Computed values

When Zr5Co4Ni(010) [Cmcm, No. 63] (slab: large) is calculated with learned potential, on a structure that it relaxed and DFT didn't, the O adsorption energy from a machine-learned potential (geometry optimized with that potential, not DFT) is -2.23 eV. When NaPtCu(101) [Imma, No. 74] is calculated with learned potential, on a structure that it relaxed and DFT didn't, the O adsorption energy from a machine-learned potential (geometry optimized with that potential, not DFT) is 0.95 eV, the OH adsorption energy from a machine learning potential (structure relaxed with that potential, not DFT) is -0.82 eV and the MLIP-predicted ΔE_O* − ΔE_OH* on a structure relaxed with the MLIP only is 1.77 eV. We ran learned potential, on a structure that it relaxed and DFT didn't on the (11-20) surface of MnNi4Zn3 [R-3m] (slab: large) and found that its O adsorption energy from a machine-learned potential (geometry optimized with that potential, not DFT) is -0.06 eV. We ran learned potential, on a structure that it relaxed and DFT didn't on Fe7Al3(510) [C2/m, No. 12] (slab: large) and found that its O adsorption energy from a machine-learned potential (geometry optimized with that potential, not DFT) is -1.095 eV.